We ran r²SCAN on the (1 0 0) face of BaZn2AlSn intermetallic (No. 107) (d_slab = 9.2 Å) and found that its D(E) averaged from about 0.2 eV below to about 0.2 eV above EF is 0.425 states/eV per atom.

When V substituting for Mo in Mo3Al2C (P4132) (1 in 12) is calculated with r²SCAN, the lattice parameter a is 6.838 Å, the mean dopant–neighbour distance over the 2 closest atoms is 2.069 Å and the relative change in volume per atom is -0.678 %.

When the (101) surface of K2MnCl4Br2 (I4/mmm) (11.3 Å film) is calculated with vdW-DF-C09, the VBM depth below vacuum is 6.1 eV.

We ran r²SCAN+SOC on Ge substituting for In (next to 3 S and 3 Se) in In4Se3S2 (C2/m) (1 in 12) and found that its D(E) averaged from about 0.4 eV below to about 0.4 eV above EF is 0.217 states/eV per atom.

When titanium molybdenum niobium selenide (TiMo2NbSe8) (No. 25) is calculated with mBEEF (remark: doubtful: it includes the strain energy of another functional's geometry), the E_form is -0.7 eV atom⁻¹.

We ran PBEsol on the Ag_S[0] defect (next to 1 Ag, 2 Cr and 1 Ta) in silver chromium tantalum sulfide (Ag2Cr3TaS8) (No. 166) (28-site supercell) and found that its D(E) averaged from about 0.4 eV below to about 0.4 eV above EF is 0.259 states/eV per atom, its DOS spin polarization near EF is 3.36 %, its net spin magnetisation per cell is 16.94 μ_B and its largest local magnetic moment (spin contribution) is 2.757 μ_B.

We ran HSE06 on the C_N defect in scandium hafnium nitride (ScHfN2) (No. 194) (1/16 substitution) and found that its ΔE_sub is 1.9 eV.

We ran mBEEF on the Li_Fe defect (4-fold site) in iron oxide (Fe3O4) (No. 141) (1/12 substitution) and found that its D(E) averaged from about 0.4 eV below to about 0.4 eV above EF is 0.432 states/eV per atom, its DOS spin polarization near EF is -99.70 %, its net spin magnetisation per cell is 53 μ_B and its largest local magnetic moment (spin contribution) is 4.120 μ_B.

When the (11-20) surface of Y4C2Te (R-3m) (3.7 Å film) is calculated with PBEsol, the surface formation energy is 0.9 J m⁻².

We ran r²SCAN+rVV10 on TiNi3Zn2 (P-3m1) and found that its computed VBM–CBM gap is 0.0 eV.

We ran r²SCAN on the (0 1 0) face of zirconium titanium ruthenium nitride (Zr2TiRuN4) (No. 11) (d_slab = 8.0 Å) and found that its surface formation energy is 2.6 J m⁻².

We ran HSE06 on the Hf_Mn[0] defect in Hf4Mn intermetallic (No. 87) (25-atom supercell, Hf-rich conditions) (remark: doubtful: it includes the strain energy of another functional's geometry) and found that its formation enthalpy is 2.0 eV.

When Sc2S2Se (No. 71) is calculated with HSE06, the computed direct band gap is 2.595 eV.

We ran PBEsol on a neutral B interstitial in AgCu4Al3 (Pmma) (32-atom cell, from the pure elements) (remark: doubtful) and found that its formation enthalpy is 2.3 eV.

We ran r²SCAN on the (1 0 0) face of cobalt germanide (CoGe) (No. 62) (d_slab = 13.4 Å) (remark: doubtful: the cells may be in different spin or electronic states, so their differences needn't come from the stated change) and found that its D(E) averaged from about 0.2 eV below to about 0.2 eV above EF is 0.470 states/eV per atom.

When a neutral V vacancy (site 1 of 2) in Nb3WV2C6 (Pm) (24-atom cell) is calculated with r²SCAN+SOC, the D(E) averaged from about 0.4 eV below to about 0.4 eV above EF is 0.365 states/eV per atom.

When Ca substituting for La in La2AgF8 (C2/m) (1 in 6) is calculated with r²SCAN+SOC, the D(E) averaged from about 0.4 eV below to about 0.4 eV above EF is 0.202 states/eV per atom.

When the (0001) face of Pt8Ag intermetallic (No. 162) (d_slab = 6.8 Å) is calculated with MS1 (remark: doubtful: it includes the strain energy of another functional's geometry), the surface formation energy is 1.8 J m⁻².

We ran PBEsol on a (010)-oriented film of barium magnesium fluoride (BaMgF4) (~7 Å thick) and found that its lattice parameter a is 4.144 Å, its b is 5.718 Å, its mean distance to the closest neighbouring atom is 2.074 Å and its thickness d from the bottommost to the topmost atom is 5.221 Å.

We ran MGGAC on the Se_Ni[0] defect (4-fold site) in palladium nickel selenide (PdNi5Se8) (No. 119) (28-site supercell) and found that its D(E) averaged from about 0.4 eV below to about 0.4 eV above EF is 0.524 states/eV per atom.

When the P_O defect (6-fold site) in calcium tin oxide (Ca6SnO8) (No. 225) (1/16 substitution) is calculated with LDA (remark: doubtful: it includes the strain energy of another functional's geometry), the ΔE_sub is 8.8 eV.

We ran r²SCAN+D3(BJ)-ATM on the Va_F[0] defect in Ba2F2BrI (No. 99) (24-atom cell, μi = μi(pure element)) and found that its formation enthalpy is 6.6 eV.

When the Va_Br[0] defect (14-fold site) in BaHBr2 (No. 10) (32-atom cell, μi = μi(pure element)) is calculated with LDA (remark: doubtful: it includes the strain energy of another functional's geometry), the formation enthalpy is 4.5 eV.

When the Va_Sb[0] defect (site 2 of 8) in indium gallium aluminum antimonide (In4Ga3AlSb8) (No. 6) (32-site supercell) is calculated with PBEsol+D3(BJ), the computed energy separation between the highest filled and lowest empty states is 0.000 eV.